Computed values

Q: What does rev-vdW-DF2//r2SCAN+rVV10 give for the reaction HfH3* + Cl* → Hf vacancy + HfH3Cl(g) at a top Hf atom (originally bonded to 4 O and 3 Cl) on surface-chlorinated monoclinic HfO2(-111) (Cl coverage: 9.2 atoms/nm²) (1.31 nm² surface cell) (remark: not checked against measurements; includes the strain of a crowded layer; may include a rearrangement of the surface)?
A: The desorption energy of the etch product is 5.14 eV.